First-principles data

Within hybrid DFT (HSE06), a Ga vacancy (VGa) in GaPSeS$_{3}$ (No. 1) (remark: further charges may be stable) is found to have an E(3+/1+) - E$_{VBM}$ of 0.30 eV, an E$_{CBM}$ - E(3+/1+) of 2.84 eV, an E(1+/1-) - E$_{VBM}$ of 1.05 eV, an E$_{CBM}$ - E(1+/1-) of 2.08 eV, an E(1-/3-) - E$_{VBM}$ of 2.16 eV and an E$_{CBM}$ - E(1-/3-) of 0.97 eV.

Within r²SCAN with HSE06 band edges, a Li atom occupying a Sr lattice site (LiSr) in Al$_{2}$CaSr$_{5}$O$_{8}$F$_{2}$ (No. 42) (8d: 0.17, 0, 0.34) (remark: further charges may be stable) is found to have an acceptor ionization energy (0/1-) of 1.16 eV and an E$_{CBM}$ - E(0/1-) of 4.84 eV.

Within r²SCAN with HSE06 band edges, a Te antisite on the S site (TeS) in ZnCu$_{2}$SiTe$_{3}$S (No. 8) (in the growth environment that most promotes this defect) is found to have a defect formation energy of the 0 charge state for E$_{F}$ at the valence band edge of -0.09 eV.

Within r²SCAN with HSE06 band edges, an Er atom occupying a Cd lattice site (ErCd) in chalcopyrite CdGeP$_{2}$ (remark: 4f levels left out) is found to have an E(1+/0) - E$_{VBM}$ of 1.62 eV and a donor ionization energy (1+/0) of 0.05 eV.

A Rh atom occupying a Si lattice site (RhSi) in sinoite (Si$_{2}$ON$_{2}$) was studied in DD-RSH-CAM, where its E(3+/1+) - E$_{VBM}$ equals 0.38 eV, its E$_{CBM}$ - E(3+/1+) equals 7.75 eV, its E(1+/0) - E$_{VBM}$ equals 1.86 eV, its donor ionization energy (1+/0) equals 6.27 eV, its acceptor ionization energy (0/1-) equals 3.42 eV and its E$_{CBM}$ - E(0/1-) equals 4.71 eV.

A Mg vacancy (VMg) in MgLi$_{2}$Br$_{4}$ (No. 65) (in the growth environment that most promotes this defect) was studied in r²SCAN with HSE06 band edges, where its defect formation energy of the +3 charge state for E$_{F}$ at the valence band edge equals 2.23 eV, its defect formation energy of the +2 charge state for E$_{F}$ at the valence band edge equals 2.19 eV, its defect formation energy of the +1 charge state for E$_{F}$ at the valence band edge equals 2.83 eV, its defect formation energy of the -1 charge state for E$_{F}$ at the valence band edge equals 4.51 eV and its defect formation energy of the -2 charge state for E$_{F}$ at the valence band edge equals 6.62 eV.

Within DFT (r2SCAN), a neutral Y vacancy (VY) in Cu$_{2}$Y$_{2}$O$_{5}$ (No. 62) (Y-rich growth conditions) is found to have an energy of formation with atoms fixed at their unrelaxed positions of 14.28 eV and a change in total magnetization of 3 Bohr magnetons.

Within r²SCAN with HSE06 band edges, a N atom occupying a S lattice site (NS) in kiddcreekite WSnCu$_{6}$S$_{8}$ (Wyck. 16e, frac. coords 0.88 0.88 0.88, defect's lowest-energy growth limit) is found to have a formation energy for E$_{F}$ in the middle of the band gap of 2.23 eV.

PdLaAs$_{2}$(001) (No. 63) (terminated by PdLaAs2 over PdLaAs2) was studied in DFT (r2SCAN), where its γ$_{surf}$ equals 0.58 J m⁻².

As measured, Mo2C (phase not stated) has a work function of 4.74 eV. Within DFT (r2SCAN), the (0001) surface of Mo2C (P-31m) (ending in C over 3 Mo) is found to have an electron work function of 5.52 eV.

Within r²SCAN with HSE06 band edges, a N atom occupying an O lattice site (NO) in Ti$_{2}$Tb$_{2}$O$_{5}$S$_{2}$ (No. 139) (8g (0, 0.5, 0.1)) (remark: further charges may be stable) is found to have a no. of unpaired electrons for defect charge 0 of 1 and a no. of unpaired electrons for defect charge -1 of 0.00.

Within DFT (r2SCAN), L12 AlCu$_{3}$(110) (No. 221) (terminated by half a plane of Cu over CuAl) is found to have an electron work function of 4.57 eV.

A N atom occupying an O lattice site (NO) in Ga$_{2}$CaO$_{4}$ (No. 14) (4e site (0.14, 0.74, 0.07)) was studied in r²SCAN with HSE06 band edges, where its no. of unpaired electrons for defect charge +3 equals 2, its no. of unpaired electrons for defect charge +2 equals 1, its no. of unpaired electrons for defect charge +1 equals 0.00, its no. of unpaired electrons for defect charge 0 equals 1 and its no. of unpaired electrons for defect charge -1 equals 0.00.

The (001) surface of AgPdRhO4 (Imma) (ending in 2 O over 2 Rh, from the bulk band edges) was studied in DFT (r2SCAN), where its EA equals 4.98 eV.

Within DFT (r2SCAN), B2 InRh(111) (terminated by half a plane of In over Rh) is found to have a Δz of surface In (positive away from the slab center) of -0.09 Å.

BeCd$_{4}$S$_{5}$(100) (No. 82) (terminated by S over Cd and Cd, from the bulk band edges) was studied in DFT (r2SCAN), where its EA equals 5.32 eV.

The (001) surface of BaSnF4 (P4/nmm) (ending in Sn over 2 F, from the bulk band edges) was studied in r²SCAN+rVV10, where its ionization potential (IP) equals 5.99 eV.

Within hybrid DFT (HSE06), RbMnF$_{4}$·H$_{2}$O(10$\bar{1}$) (No. 15) (terminated by H over HO, from the bulk band edges) is found to have an ionization potential (IP) of 7.28 eV.

Li on Ga's site next to a vacancy of O in β-Ga2O3 (C2/m) was studied in hybrid DFT (HSE06), where its E(2+/1+) - E$_{VBM}$ equals 0.63 eV, its E$_{CBM}$ - E(2+/1+) equals 3.56 eV, its E(1+/0) - E$_{VBM}$ equals 0.96 eV, its donor ionization energy (1+/0) equals 3.22 eV, its E(0/2-) - E$_{VBM}$ equals 3.56 eV and its E$_{CBM}$ - E(0/2-) equals 0.62 eV.

Within r²SCAN with HSE06 band edges, a Sr antisite on the Sn site (SrSn) in SnSrO$_{3}$ (No. 74) (remark: further charges may be stable; The perfect crystal gains by a distortion that a defect or a carrier set off in another calculation, so it is probably unstable at 0 K, and these numbers are for the undistorted form) is found to have a no. of unpaired electrons for defect charge 0 of 0.00, a no. of unpaired electrons for defect charge -1 of 1 and a no. of unpaired electrons for defect charge -2 of 0.00.

An Al atom occupying a Zn lattice site (AlZn) in ZnLaSbO (No. 129) was studied in hybrid DFT (HSE06), where its E(1+/0) - E$_{VBM}$ equals 0.58 eV and its donor ionization energy (1+/0) equals 0.00 eV.

Within r²SCAN+U, the (010) surface of BaMnFeF7 (P21/c) (ending in F over F, from the bulk band edges) is found to have an ionization potential (IP) of 6.26 eV.

Si on Al's site next to a vacancy of Al in θ-Al2O3 (C2/m) was studied in hybrid DFT (HSE06) (remark: the host may rearrange around Si_Al–v_Al(-1)), where its E(1-/2-) - E$_{VBM}$ equals 1.96 eV and its E$_{CBM}$ - E(1-/2-) equals 4.61 eV.

Within DFT (r2SCAN), Rh$_{2}$ScSi$_{2}$(103) (No. 139) (terminated by Rh over Si) is found to have a Δz of surface Rh (positive away from the slab center) of -0.17 Å.

An O atom occupying a P lattice site (OP) in AlIn$_{7}$P$_{8}$ (No. 216) (16e site (0.88, 0.88, 0.88)) was studied in r²SCAN+rVV10 with HSE06 band edges, where its E(1+/0) - E$_{VBM}$ equals 1.19 eV, its donor ionization energy (1+/0) equals 0.51 eV, its acceptor ionization energy (0/1-) equals 1.51 eV and its E$_{CBM}$ - E(0/1-) equals 0.18 eV.

Within r²SCAN with HSE06 band edges, a Zn antisite on the Si site (ZnSi) in ZnCu$_{2}$SiS$_{4}$ (No. 7) (in the growth environment that most promotes this defect) (remark: further charges may be stable) is found to have a defect formation energy of the -2 charge state for E$_{F}$ at the valence band edge of 3.72 eV.

SnFeF$_{6}$(101) (No. 2) (terminated by F over 2 F) was studied in r²SCAN+U, where its mean in-plane tensile surface stress equals 0.2 N/m.

A Br atom occupying a Se lattice site (BrSe) in Sr$_{4}$Se$_{3}$S (No. 166) (Wyckoff position 6c at (0, 0, 0.25)) was studied in hybrid DFT (HSE06), where its E(1+/0) - E$_{VBM}$ equals 3.04 eV and its donor ionization energy (1+/0) equals 0.05 eV.

An Ag atom occupying a Hg lattice site (AgHg) in Hg$_{2}$P$_{2}$O$_{7}$·2H$_{2}$O (No. 2) (2i, frac. coords. 0.19 0.23 0.02, atomic μ fixed by the host's decomposition phases) was studied in r²SCAN with HSE06 band edges, where its formation energy for E$_{F}$ in the middle of the band gap equals 0.88 eV.

FeTe(001) (No. 67) (terminated by Te over 2 Fe, from the bulk band edges) was studied in r²SCAN+rVV10, where its ionization potential (IP) equals 4.57 eV.

Within r²SCAN with HSE06 band edges, Zn vacancy in chalcopyrite ZnSnP2 (I-42d) (in the growth that favours it most) (remark: further charges may be stable) is found to have a defect formation energy of the +2 charge state for E$_{F}$ at the valence band edge of 1.44 eV, a defect formation energy of the +1 charge state for E$_{F}$ at the valence band edge of 1.65 eV, a defect formation energy of the 0 charge state for E$_{F}$ at the valence band edge of 2.17 eV, a defect formation energy of the -1 charge state for E$_{F}$ at the valence band edge of 3.21 eV and a defect formation energy of the -2 charge state for E$_{F}$ at the valence band edge of 3.50 eV.

Within DFT (r2SCAN), GeS$_{2}$O$_{6}$(001) (No. 14) (terminated by half a plane of O over S, O, O, Ge, O, O, S and 2 O) is found to have an E$_{SS}$ − E$_{V}$ (filled surface states) of 1.06 eV and a mean in-plane tensile surface stress of 0.7 N/m.